According to PBEsol, the (0001) face of indium copper oxide (InCu3O2) in #166 (9.7 Å slab) has an electron work function of 4.71 eV. At the r²SCAN level, V(Ga)[0] in strontium selenogallate (SrGa2Se4) in #66 (28-atom simulation cell) shows an average nearest-neighbor outward relaxation at the defect site of -0.170 Å and a maximum host-atom displacement Δr_max of 0.836 Å. At the LDA level, a 2D slab of boron nitride (BN) in #42 (2 layers thick) shows an electron effective mass of 0.44 m0. According to PBE, the (010) face of palladium cobalt silicide (Pd4Co2Si3) in #38 (15.5 Å slab) has a DOS within ~0.2 eV of EF of 0.624 states/eV per atom, a degree of spin polarisation around EF of -34.98 % and a largest on-site spin moment of 0.860 μ_B. According to r²SCAN+D3(BJ), V(Te)[0] (next to 3 Ti) in TiMoSe2Te2 in #156 (pure-element reservoirs, 24-atom supercell) has a ΔEf of 0.83 eV. At the PET-OMat-S (machine-learned potential) level, V(Sn)[0] (site 1 of 2) in lithium aluminum tin oxide (LiAlSn2O6) in #146 (pure-element reservoirs, 40-atom supercell) shows a ΔEf of 8.92 eV. At the PBEsol level, Mo4GaSe8 in F-43m shows a heat of formation of -0.62 eV per atom. At the LAK level, a neutral O interstitial in wurtzite AlN in P63mc (36-atom cell, N-rich) (remark: doubtful: it includes the strain energy of another functional's geometry) shows a ΔEf of 1.42 eV.